Computed values

[r2SCAN] Co at the Σ13 (31-40)[0001] symmetric tilt grain boundary in hcp Ru, substituting for Ru 0.9 Å from the boundary plane, one solute atom per 0.83 nm² (remark: this method missed its lab check): impurity segregation energy with respect to the substitutional position in bulk Ru (negative = attractive) = -0.25 eV